Calculated properties

Cs2MnF2Cl4 (I4/mmm), (100) slab, 13.8 Å film
functional: r²SCAN
EA: 5.65 eV

ZrSSe (Pnma), (010) slab, 7.7 Å film
functional: HSE
nearest-neighbor distance averaged over all atoms: 2.494 angstrom
vertical distance between the film's topmost and bottommost nuclei: 6.869 angstrom
shortest interatomic contact: 2.400 angstrom

Cu4Hg2Si2S4Te3Se (P1)
functional: PET-OMat-S (machine-learned potential)
polycrystalline shear wave velocity: 1.992 km s⁻¹
Debye characteristic temperature from elastic data: 232.9 K

TiNb3Si2 (Fmm2)
functional: mBEEF
heat of formation: -0.59 eV atom⁻¹

CaScSe2 (R-3m)
functional: HSE
remark: doubtful: it includes the strain energy of another functional's geometry
heat of formation: -1.94 eV atom⁻¹

Pd6AuIn8 (R-3), neutral Au antisite on the Pd site, 30-atom cell
functional: HISS
near-Fermi-level density of states (DOS, window half-width ≈ 0.4 eV): 0.274 states/eV per atom

Ag2SeO4 (Fddd), (001) surface, 12.5 Å film
functional: BLYP+D3(BJ)
ionization potential: 6.03 eV

Cd3HgTe4 (Pmm2), substitutional Al impurity at the Cd site (site 2 of 2), 1 in 12
functional: r²SCAN
unit cell dimension a: 4.651 angstrom
b-axis lattice constant: 9.245 angstrom
lattice parameter c: 6.569 angstrom
⟨d⟩ from the doped site to its 4 NNs: 2.666 angstrom
lattice volume change on a per-atom basis: 0.010 %

SrPdF6 (R-3m), (11-20) surface, 10.9 Å film
functional: r²SCAN
ionization potential: 8.87 eV

MgNi2O4 (C2/m), neutral F in an interstitial position, 28-atom cell
functional: GGA-PBEsol
near-Fermi-level density of states (DOS, window half-width ≈ 0.4 eV): 0.369 states/eV per atom
spin polarization near the Fermi level: 32.22 %
total spin magnetic moment of the cell: 6.898 μ_B
maximum site-projected spin moment: 0.805 μ_B

La3FeAl3Si2 (P-62m), (10-10) slab, 6.1 Å film
functional: r2SCAN+rVV10
surface energy γ: 1.17 J/m^2

PdPtNi2Ge2 (P21/m)
functional: r²SCAN
average bond length from Ge to its 9 closest atoms: 2.504 angstrom

MgNbCo2, (110) thin film, about 9 Å thick, with Ir for the outermost Co
functional: HSE
near-Fermi-level density of states (DOS, window half-width ≈ 0.2 eV): 0.278 states/eV per atom

CoPtNi3Al3 (Pm)
functional: r²SCAN
near-Fermi-level density of states (DOS, window half-width ≈ 0.4 eV): 0.580 states/eV per atom

VTaC2 (P3), substitutional Mo impurity at the Ta site (site 3 of 3), 1 in 9
functional: r²SCAN
substitution energy E_sub: 0.60 eV

Ta2Si (I4/mcm), substitutional Mg impurity at the Si site, 12.5% Mg
functional: r2SCAN+SOC
near-Fermi-level density of states (DOS, window half-width ≈ 0.4 eV): 0.525 states/eV per atom

SrLa3Ti4O12 (Pmm2), substitutional N impurity at the O site (site 2 of 6), 1 in 24
functional: GGA-PBEsol
substitution energy E_sub: 2.44 eV

Ti2C (Fd-3m)
functional: LDA
near-Fermi-level density of states (DOS, window half-width ≈ 0.4 eV): 0.546 states/eV per atom

MgCu2 (P63/mmc), neutral Mg-site vacancy, 36-atom cell
functional: r²SCAN
near-Fermi-level density of states (DOS, window half-width ≈ 0.4 eV): 0.369 states/eV per atom

NiGe4 (P4/nbm), (001) slab, 10.4 Å film
functional: WC
calculated band gap Eg: 0.00 eV

InGaSe2 (Pmm2), 2D form, 2 layers
functional: vdW-DF2
ionization potential: 5.95 eV

ZnBi2F12, neutral Bi-site vacancy in a sheet, 30-atom cell
functional: r²SCAN
EA: 9.56 eV

HfZr2TiN4 (C2/m)
functional: HSE
near-Fermi-level density of states (DOS, window half-width ≈ 0.2 eV): 0.301 states/eV per atom

Pb8STe7 (P-1), In substituting for Pb (site 2 of 4), 1 in 16
functional: HSE
remark: doubtful
calculated largest gap near EF: 0.316 eV